{"formula": "(0001)-oriented wurtzite AlN between short-circuited oxygen-terminated IrO2(101) electrodes", "case": "8 cation planes thick, rutile IrO2 strained to fit the film, single domain, polarized from bottom to top, with one N vacancy in the outermost layer at the bottom interface, one per 50 Å², neutral cell", "xc": "r2SCAN+rVV10", "remark": "not checked against measurements; an electrode reconstructed", "relaxed d_min(vac–O) [Å]": 2.06, "relaxed d_min(vac–N) [Å]": 2.48, "relaxed d_min(vac–Ir) [Å]": 1.92, "relaxed d_min(vac–Al) [Å]": 2.19}